DFT-PBE run on HfZrVO₆ [P3m1, no. 156] finished: total magnetic moment per atom = 0.1 Bohr magnetons per atom
LAK run on Co6PdNi [Pm] finished: total magnetic moment per atom = 1.6 Bohr magnetons per atom
DFT-PBE run on Mn3Fe3GaGe [P4mm], +2.25% biaxial strain in the (001) plane finished: total magnetic moment per atom = 1.5 Bohr magnetons per atom
DFT (LDA) run on LiMnSeTe [Cm, no. 8], +3% uniaxial strain along [100] finished: total magnetic moment per atom = 0.0 Bohr magnetons per atom
DFT-PBE run on HgV₂P₄O₁₄ [P1̄, no. 2] finished: total magnetic moment per atom = 0.1 Bohr magnetons per atom
DFT-PBEsol run on Sr₂TiMnO₆ [P4/mmm, no. 123] (remark: not the ground state) finished: total magnetic moment per atom = 0.3 Bohr magnetons per atom
DFT-r2SCAN run on Pt₃Ni [Pm3̄m, no. 221], on the lattice of Fe3Ni finished: total magnetic moment per atom = 0.2 Bohr magnetons per atom
DFT (LDA) run on TiV₂NbO₈ [Cmm2, no. 35] finished: total magnetic moment per atom = 0.2 Bohr magnetons per atom
DFT-PBEsol run on K4PtNi [R-3m] finished: total magnetic moment per atom = 0.0 Bohr magnetons per atom
DFT-HSE06 run on perovskite-type ErRh₃C finished: total magnetic moment per atom = 0.6 Bohr magnetons per atom
DFT-HSE06 run on ScTiO₃ [R3̄c, no. 167] finished: total magnetic moment per atom = 0.2 Bohr magnetons per atom
WC run on Ag₃Co [Imm2, no. 44] finished: total magnetic moment per atom = 0.4 Bohr magnetons per atom
PBE+U run on EuPt5Bi [R-3] finished: total magnetic moment per atom = 1.0 Bohr magnetons per atom
DFT (LDA) run on PbRu2SnO6 [P4/mmm] (remark: doubtful) finished: total magnetic moment per atom = 0.0 Bohr magnetons per atom
SCAN run on hexagonal FeSe finished: total magnetic moment per atom = 1.4 Bohr magnetons per atom
RPBE run on Tl₂MnGeTe₄ [I4̄2m, no. 121], +1.2% biaxial strain in the (001) plane finished: total magnetic moment per atom = 0.0 Bohr magnetons per atom